DFT results

rev-vdW-DF2 run on ScSe (#187) finished: electronic DOS in a window of about ±0.2 eV centered on the Fermi energy = 1.433 states/eV per atom, average vF = 2.181 10⁵ m/s